Calculated properties

Compound & Symmetry & System & Functional & Result \\
\hline
Ga2Te5 & I4/m & (101) surface, 20.6 Å film & HSE & average nearest-neighbor distance 2.651 Å; film thickness (nucleus to nucleus) 19.86 Å; shortest nearest-neighbor distance 2.528 Å \\
MgTi5 & P-6m2 & (11-20) surface, 7.3 Å film & r²SCAN & average nearest-neighbor distance 2.764 Å; film thickness (nucleus to nucleus) 6.443 Å; shortest nearest-neighbor distance 2.684 Å \\
In1 Ru3 Sc2(100) & Cmmm, orthorhombic & 8.8 Å film & r²SCAN & average nearest-neighbor distance 2.720 Å; film thickness (nucleus to nucleus) 6.861 Å; shortest nearest-neighbor distance 2.684 Å \\
SrAgP & P63/mmc & (11-20) surface, 4.4 Å film & HSE & average nearest-neighbor distance 2.678 Å; film thickness (nucleus to nucleus) 2.453 Å; shortest nearest-neighbor distance 2.479 Å \\
Ag2 Al2 Ga4 Mg3(0001) & P-3m1, trigonal & 12.2 Å film & r²SCAN & average nearest-neighbor distance 2.649 Å; film thickness (nucleus to nucleus) 9.853 Å; shortest nearest-neighbor distance 2.540 Å \\
Ga2 Pd1 Sc3(101) & P4/mmm, tetragonal & 9.4 Å film & r²SCAN & average nearest-neighbor distance 2.751 Å; film thickness (nucleus to nucleus) 8.324 Å; shortest nearest-neighbor distance 2.592 Å \\
Eu1 Pd3 & - & (111)-oriented film, about 7 Å thick, with La for the outermost Eu & GGA-PBEsol & average nearest-neighbor distance 2.848 Å; thickness between the outermost atoms 5.130 Å; nearest-neighbor distance between a substituted site and the rest of the film 2.910 Å \\
Bi1 Sb3 Se6(100) & P21/m, monoclinic & 11.4 Å film & HSE & average nearest-neighbor distance 2.665 Å; film thickness (nucleus to nucleus) 9.384 Å; shortest nearest-neighbor distance 2.532 Å \\